{"formula": "Ga₂AlPAs₂", "sg": "No. 5", "case": "point defect Pb(Al), substitution level 1/6", "xc": "AM05", "remark": "doubtful: it includes the strain energy of another functional's geometry", "substitution energy E_sub [eV]": 2.02}